Simulation summary

formula	system	theory	remark	result
HF* + O* → OH* + F* on Mo(111)	-	harmonic transition-state theory on optB88-vdW//rev-vdW-DF2	the same calculation in rev-vdW-DF2 missed its lab check on barriers	base-10 logarithm of the per-site forward rate constant in s⁻¹ at 200 °C and unit coverages 10.5; base-10 logarithm of the per-site forward rate constant in s⁻¹ at 300 °C and unit coverages 11.0; base-10 logarithm of the per-site forward rate constant in s⁻¹ at 400 °C and unit coverages 11.3
*NH3 → *NH2 + *H on NH*-precovered Ru(0001), 9.8 NH* nm⁻²	slab area 1.02 × 10⁻¹⁴ cm² per cell	harmonic transition-state theory on RPBE//rev-vdW-DF2	the layer rearranges into a higher form than its reference, and a lower one may exist; the reactant is unbound in this method, so this means little	log₁₀ of the forward rate constant kf (s⁻¹) at 200 °C 1.5; log₁₀ of the forward rate constant kf (s⁻¹) at 300 °C 3.5; log₁₀ of the forward rate constant kf (s⁻¹) at 400 °C 5.0